DFT results

With rev-vdW-DF2, we obtain for Co(CO)2 adsorbed on (110)-oriented, Al/Co-terminated CoAl after prior adsorption of 6.6 CO per nm² (0.91 nm² of surface per periodic cell) (remark: the program warned about an electronic state; the layer rearranges into a higher form than its reference, and a lower one may exist) a shortest bond from adsorbate Co to surface Co of 2.31 Å, a shortest bond from adsorbate Co to surface Al of 2.54 Å, a shortest bond from adsorbate C to surface Co of 1.88 Å, a shortest bond from adsorbate C to surface Al of 2.35 Å, a shortest bond from adsorbate O to surface Al of 2.01 Å and a Co-C bond length within the adsorbate of 1.75 Å.

Calculations on Co(tmeda)(C2H4)Cl adsorbed on Co(0001) (tmeda: tetramethylethylenediamine) with rev-vdW-DF2 (remark: a bond is so stretched that an adsorbate may be little more than its pieces; some starts fell apart, so it may be short-lived) yield a shortest bond from adsorbate Co to surface Co of 2.25 Å, a shortest bond from adsorbate C to surface Co of 2.07 Å, a shortest bond from adsorbate Cl to surface Co of 2.35 Å, a Co-C bond length within the adsorbate of 2.07 Å, a longest C-C bond length within the adsorbate of 1.53 Å and a longest C-N bond length within the adsorbate of 1.49 Å.

Calculations on CoCl* on Co/Si-terminated CoSi(100) precovered with 20.5 Co*/nm² (1.17 nm² of surface per periodic cell) with rev-vdW-DF2 yield a shortest bond from adsorbate Co to surface Co of 2.25 Å, a shortest bond from adsorbate Cl to surface Co of 2.34 Å and a Co-Cl bond length within the adsorbate of 2.31 Å.